{"compound": "Sc6PtSe2", "space_group": "P-62m, no. 189", "system": "(10-10) surface, 19.4 Å slab", "method": "r²SCAN+SOC", "remark": "doubtful: it includes the strain energy of another functional's geometry", "surface energy σ [J m⁻²]": 0.71}
{"compound": "ordered Ba0.5Sr0.5Te", "space_group": "P4/mmm, no. 123", "system": "(110) surface, 6.8 Å slab", "method": "MACE-MPA-0 (machine-learned potential)", "surface energy σ [J m⁻²]": 0.24}
{"compound": "ZrNiGe", "space_group": "Pnma, no. 62", "system": "(100) surface, 9.8 Å slab", "method": "GAM", "remark": "doubtful: it includes the strain energy of another functional's geometry", "surface energy σ [J m⁻²]": 2.37}
{"compound": "anticotunnite lithium sulphide", "system": "(010) surface, 5.6 Å slab", "method": "rVV10", "remark": "doubtful: it includes the strain energy of another functional's geometry", "surface energy σ [J m⁻²]": 0.71}
{"compound": "Ba3WO6", "space_group": "C2/m", "system": "(010) surface, 6.1 Å film", "method": "HSE12", "remark": "doubtful: it includes the strain energy of another functional's geometry", "surface energy σ [J m⁻²]": 0.58}
{"compound": "AgInSn2", "space_group": "P4/mmm, no. 123", "system": "(110) surface, 7.0 Å slab", "method": "MS-B86bl", "remark": "doubtful: it includes the strain energy of another functional's geometry", "surface energy σ [J m⁻²]": 0.37}
{"compound": "Hf5C4N", "space_group": "I4/m", "system": "(001) surface, 6.9 Å film", "method": "PET-OMat-S (machine-learned potential)", "surface energy σ [J m⁻²]": 1.66}
{"compound": "YbAu2", "space_group": "I4/mmm", "system": "(110) surface, 5.2 Å film", "method": "GGA-PBEsol", "surface energy σ [J m⁻²]": 0.83}
{"compound": "InGaP2", "space_group": "R-3m", "system": "(11-20) surface, 4.0 Å film", "method": "r²SCAN", "surface energy σ [J m⁻²]": 0.68}
{"compound": "CaLa2Pt2", "space_group": "P4/mbm, no. 127", "system": "(100) surface, 11.9 Å slab", "method": "GGA-PBEsol", "surface energy σ [J m⁻²]": 1.05}
{"compound": "Mg3Y2Au4", "space_group": "P-3m1, no. 164", "system": "(10-10) surface, 4.1 Å slab", "method": "HSE", "remark": "doubtful: it includes the strain energy of another functional's geometry", "surface energy σ [J m⁻²]": 1.08}
{"compound": "TaW2Mo8", "space_group": "C2/m, no. 12", "system": "(110) surface, 12.4 Å slab", "method": "GGA-PBEsol", "surface energy σ [J m⁻²]": 3.52}
{"compound": "SrZnBiH", "space_group": "P3m1, no. 156", "system": "(11-20) surface, 6.7 Å slab", "method": "GGA-PBEsol", "surface energy σ [J m⁻²]": 0.61}
{"compound": "InGa2P3", "space_group": "C2/m, no. 12", "system": "(100) surface, 17.9 Å slab", "method": "GGA-PBEsol", "surface energy σ [J m⁻²]": 0.83}
{"compound": "ordered Mg0.75Zn0.25Au", "space_group": "P4/mmm, no. 123", "system": "(110) surface, 9.2 Å slab", "method": "rev-vdW-DF2", "remark": "doubtful: it includes the strain energy of another functional's geometry", "surface energy σ [J m⁻²]": 1.01}
{"compound": "RuCoNi2", "space_group": "R-3m, no. 166", "system": "(10-10) surface, 5.9 Å slab", "method": "HSE", "remark": "doubtful: it includes the strain energy of another functional's geometry", "surface energy σ [J m⁻²]": 1.72}
{"compound": "MgLa2Pt2Al3", "space_group": "Cm, no. 8", "system": "(010) surface, 10.8 Å slab", "method": "HSE", "remark": "doubtful: it includes the strain energy of another functional's geometry", "surface energy σ [J m⁻²]": 1.34}
{"compound": "Pb2SeO4F2", "space_group": "C2/c, no. 15", "system": "(110) surface, 8.7 Å slab", "method": "HSE", "surface energy σ [J m⁻²]": 0.21}
{"compound": "CuBiO3", "space_group": "P2_1/c, no. 14", "system": "(001) surface, 8.4 Å slab", "method": "r²SCAN", "surface energy σ [J m⁻²]": 0.37}
{"compound": "Ni2CuAl", "space_group": "I4/mmm", "system": "(100) surface, 5.6 Å film", "method": "r²SCAN", "surface energy σ [J m⁻²]": 2.20}
{"compound": "Ti6CSb2", "space_group": "Fm-3m", "system": "(101) surface, 9.6 Å film", "method": "GGA-PBEsol", "surface energy σ [J m⁻²]": 1.53}
{"compound": "Ta2WO6", "space_group": "P4_2/mnm, no. 136", "system": "(001) surface, 8.5 Å slab", "method": "r²SCAN", "surface energy σ [J m⁻²]": 2.03}
{"compound": "TiNi8", "space_group": "I4/mmm, no. 139", "system": "(100) surface, 14.9 Å slab", "method": "GGA-PBEsol", "surface energy σ [J m⁻²]": 2.88}
{"compound": "Y2Pt3Cu", "space_group": "P63/mmc", "system": "(10-10) surface, 14.1 Å film", "method": "optB88-vdW", "remark": "doubtful: it includes the strain energy of another functional's geometry", "surface energy σ [J m⁻²]": 1.77}